gaseous [GaH3]2, name: gallium trihydride dimer / CCSD(T)//ωB97X-D3(BJ) / VIE: 11.19 eV
gaseous Zn(allyl)Cl, name: (allyl)chlorozinc / CCSD(T)//ωB97X-D3(BJ) (remark: not checked against measurements) / VIE: 9.25 eV / IP_ad: 8.69 eV / adiabatic EA: 0.42 eV / anion VDE: 1.49 eV
gaseous MoO2EtCl, name: chloro(ethyl)dioxomolybdenum / B2GP-PLYP-D3(BJ)//ωB97X-D3(BJ) (remark: not checked against measurements) / VIE: 10.48 eV / IP_ad: 9.76 eV / VEA: 1.17 eV / adiabatic EA: 1.91 eV / anion VDE: 2.24 eV
gaseous AlMe2(OEt), name: ethoxodimethylaluminium / B2GP-PLYP-D3(BJ)//ωB97X-D3(BJ) (remark: not checked against measurements) / VIE: 9.72 eV / IP_ad: 8.92 eV
gaseous PtCl2(CO), name: carbonyldichloroplatinum / PBE0-D3(BJ)//ωB97X-D3(BJ) (remark: not checked against measurements) / VIE: 9.82 eV / IP_ad: 9.71 eV / VEA: 2.48 eV / adiabatic EA: 3.14 eV / anion VDE: 3.70 eV
gaseous RuMe, name: methylruthenium / PBE0-D3(BJ)//ωB97X-D3(BJ) (remark: not checked against measurements) / VIE: 7.50 eV / VEA: 0.63 eV / adiabatic EA: 0.64 eV / anion VDE: 0.63 eV
gaseous Ga(NEtMe)2, name: bis(ethylmethylamido)gallium / r2SCAN-D4//ωB97X-D3(BJ) (remark: not checked against measurements) / VIE: 6.74 eV / IP_ad: 5.89 eV / VEA: 0.92 eV / adiabatic EA: 1.58 eV / anion VDE: 1.79 eV
gaseous CoClBr, name: bromochlorocobalt / PBE0-D3(BJ)//ωB97X-D3(BJ) (remark: not checked against measurements) / VIE: 10.21 eV / IP_ad: 10.17 eV / VEA: 2.44 eV / adiabatic EA: 2.48 eV / anion VDE: 2.60 eV
gaseous IrBr(CO)2, name: bromodicarbonyliridium / CCSD(T)//ωB97X-D3(BJ) (remark: not checked against measurements) / VIE: 9.56 eV / IP_ad: 9.36 eV / VEA: 1.65 eV / adiabatic EA: 2.15 eV / anion VDE: 2.64 eV
gaseous Ge(SiCl3)Cl3, name: trichloro(trichlorosilyl)germane / r2SCAN-D4//ωB97X-D3(BJ) (remark: this method's mean absolute error is over its lab check's limit) / VIE: 10.19 eV
gaseous InMe2, name: dimethylindium / r2SCAN-D4//ωB97X-D3(BJ) (remark: not checked against measurements) / VIE: 6.87 eV / IP_ad: 5.90 eV / VEA: 0.71 eV / adiabatic EA: 1.17 eV / anion VDE: 1.35 eV
gaseous VO, name: vanadium monoxide / ωB97M-V//ωB97X-D3(BJ) (remark: not checked against measurements) / VIE: 7.25 eV / VEA: 1.12 eV / adiabatic EA: 1.14 eV / anion VDE: 1.16 eV
gaseous CdI2, name: cadmium diiodide / B2GP-PLYP-D3(BJ)//ωB97X-D3(BJ) / VIE: 9.51 eV
gaseous GeEtCl3, name: trichloro(ethyl)germane / r2SCAN-D4//ωB97X-D3(BJ) (remark: not checked against measurements) / VIE: 10.43 eV / IP_ad: 9.83 eV / adiabatic EA: 1.39 eV / anion VDE: 3.05 eV
gaseous CH2Ph, name: benzyl radical / B2GP-PLYP-D3(BJ)//ωB97X-D3(BJ) (remark: not checked against measurements; spin-contaminated) / VIE: 7.01 eV / VEA: 0.88 eV / anion VDE: 1.02 eV
gaseous ZnH(OEt), name: ethoxohydridozinc / CCSD(T)//ωB97X-D3(BJ) (remark: not checked against measurements) / VIE: 9.67 eV / IP_ad: 9.32 eV
gaseous Sn(OAc), name: (acetato)tin / CCSD(T)//ωB97X-D3(BJ) (remark: not checked against measurements) / VIE: 6.72 eV / IP_ad: 6.58 eV / VEA: 0.48 eV / EA_ad (rearranged anion structure): 0.83 eV / anion VDE (rearranged anion structure): 1.46 eV
gaseous SiCl2(AsH3), name: (arsine)dichlorosilicon / B2GP-PLYP-D3(BJ)//ωB97X-D3(BJ) (remark: not checked against measurements) / VIE: 8.57 eV / IP_ad: 7.80 eV / AEA to a weakly bound anionic complex of fragments: 1.10 eV / vertical electron detachment energy of the weakly bound anionic fragment complex: 1.52 eV
gaseous Si(iPr)3, name: triisopropylsilicon / PBE0-D3(BJ)//ωB97X-D3(BJ) (remark: not checked against measurements) / VIE: 6.87 eV / IP_ad: 5.87 eV / VEA: 0.35 eV / anion VDE: 1.40 eV
gaseous MoCl4(OiPr), name: tetrachloro(isopropoxo)molybdenum / ωB97M-V//ωB97X-D3(BJ) (remark: not checked against measurements; far from the other functionals) / VIE: 9.02 eV
gaseous NFBr2, name: dibromofluoroamine / B2GP-PLYP-D3(BJ)//ωB97X-D3(BJ) / VIE: 10.47 eV
gaseous In(OMe)2, name: dimethoxoindium / ωB97M-V//ωB97X-D3(BJ) (remark: not checked against measurements) / VIE: 8.31 eV / IP_ad: 7.43 eV / VEA: 2.01 eV / adiabatic EA: 2.58 eV / anion VDE: 2.96 eV
gaseous Si(NMe2), name: (dimethylamido)silicon / ωB97M-V//ωB97X-D3(BJ) (remark: not checked against measurements) / VIE: 6.32 eV / IP_ad: 6.23 eV
gaseous c-C5HF7, name: 1,3,3,4,4,5,5-heptafluorocyclopentene / r2SCAN-D4//ωB97X-D3(BJ) (remark: this method's mean absolute error is over its lab check's limit) / VIE: 11.23 eV / adiabatic EA: 0.76 eV